Computed values

HSE06 gives BaLaGaReO₆ [P-43m, cubic] a volume of 12 Å³ per atom. r2SCAN+rVV10 predicts that HfTi₂Se₄ [Pnnm, orthorhombic] has a formation energy per atom of -1.3 eV atom⁻¹. r²SCAN gives Ta₆C₅ [C2/m, monoclinic] a formation energy per atom of -0.7 eV atom⁻¹. r²SCAN predicts that Sc₃Ge₂ [I4/mcm, tetragonal] (remark: the magnetic order is undecided) has a largest atomic magnetic moment of 0.34 μB, a Js of 0.11 T, an unsigned degree of spin polarisation at EF of 60 % and an energetic preference for ferromagnetism over the lowest-lying alternative ordering of 4 meV per magnetic atom. r²SCAN gives Na₂AgSiO₄ [C2/c, monoclinic] a bulk elastic modulus of 79 GPa. r²SCAN predicts that Ba3Sr13Al8Ru8O48 [R3m] has a volume of 12 Å³ per atom. r2SCAN+U predicts that SrMn₃O₄ [P6₃mc, hexagonal] has a calculated VBM–CBM gap of 1.2 eV. r²SCAN predicts that HfFeGe [P-62m] has a formation energy per atom of -0.5 eV atom⁻¹. HSE06+D3 gives HgWI₆ [P-1, triclinic] a volume of 34 Å³ per atom. r2SCAN+U gives TiGeMoO₆ [Pmn2₁, orthorhombic] a calculated Eg^dir of 1.32 eV. r²SCAN gives the (001) facet of Sr₂ScCrAsO₃ [P4/nmm, tetragonal] a surface energy σ of 0.9 J/m². r²SCAN gives Al₂RuO₅ [P2₁/c, monoclinic] a calculated VBM–CBM gap of 0.0 eV. r²SCAN gives SiTe₃ [P4₁, tetragonal] a net magnetic moment μ of 0.0 μB per atom. r²SCAN predicts that Sc2WO5 [Pmm2] has a largest atomic magnetic moment of 0.43 μB, a Js of 0.00 T, an unsigned degree of spin polarisation at EF of 0.00 % and an energetic preference for ferromagnetism over the lowest-lying alternative ordering of -146 meV per magnetic atom. r²SCAN gives Mn3MoO6 [R3] a decomposition energy (negative if stable) of 59 meV/atom. r²SCAN gives Os2TaIn [Fm-3m] a bulk elastic modulus of 269 GPa. r²SCAN predicts that the (010) facet of Cu₄Ti₃O₈ [P2/m, monoclinic] has a surface energy σ of 0.7 J/m². r2SCAN+U gives Ni₂MnGeO₆ [R-3, rhombohedral] a largest atomic magnetic moment of 2.57 μB, a Js of 0.00 T and an energetic preference for ferromagnetism over the lowest-lying alternative ordering of -44 meV per magnetic atom. r²SCAN predicts that La2HfO4 [Pnma] has a net magnetic moment μ of 0.0 μB per atom. PBEsol gives MoMnC [P21/c] a formation energy per atom of -0.1 eV atom⁻¹. r²SCAN predicts that ZnHfO₃ [Pc, monoclinic] has a formation energy per atom of -2.9 eV atom⁻¹. r2SCAN+rVV10 gives Sn(OH)Br [C2/m, monoclinic] a volume of 18 Å³ per atom. r2SCAN+U gives zincblende cobalt monoxide a ρ of 5.25 g/cc and a decomposition energy (negative if stable) of -69 meV/atom. Experimentally, CoO (cubic, Fm-3m) has a density of 6.45 g/cm³ (298 K). HSE06 gives K₁₈VAs₅S₂₄ [P-4, tetragonal] a net magnetic moment μ of 0.0 μB per atom. HSE06+D3 predicts that C₂₈H₂O₁₀N₂₈S₄ [P-1, triclinic] has a calculated VBM–CBM gap of 1.7 eV. r²SCAN gives Sr₇Sn(BO₃)₆ [R-3, rhombohedral] a bulk elastic modulus of 69 GPa. r²SCAN gives FePd2Al3 [P4/mmm] a volume of 13 Å³ per atom. r²SCAN gives Ni₂CoSe₆ [Pbca, orthorhombic] a ρ of 6.73 g/cc, a decomposition energy (negative if stable) of 10 meV/atom, a cohesion energy of 3.56 eV atom⁻¹ and a DOS(EF) of 0.19 per eV per atom. r2SCAN+U+rVV10 gives CsMo2Br7 [I41/amd] a calculated Eg^dir of 2.18 eV. r2SCAN+U predicts that RbFe₃Mo₂O₁₁ [P321, trigonal] has a volume of 15 Å³ per atom. r²SCAN predicts that the (10-10) facet of NiZnP₂ [P-3m1, trigonal] (treated as non-magnetic) has a surface energy σ of 0.5 J/m². r2SCAN+rVV10 gives GeV2O7 [Pa-3] a volume of 14 Å³ per atom.